DFT results

Q: What does GW (G₀W₀@r²SCAN) give for HfS2 (R-3m) (-0.5% uniaxial strain along [0001])?
A: The calculated smallest direct gap is 3.358 eV.

Task: estimate the r2SCAN result for LuO2 (C2/m, #12).
Answer: lowest optical phonon at the zone centre (negative if imaginary) 103.8 cm⁻¹, mean lattice thermal conductivity at 300 K 20.55 W/(m K) and mean lattice thermal conductivity at 300 K with a single isotope of each element 20.56 W/(m K)